Simulation summary

DFT (PBEsol) run on intermetallic ScPdAg (010) surface [Cmcm, orthorhombic], 13.7 Å film finished: WF = 4.20 eV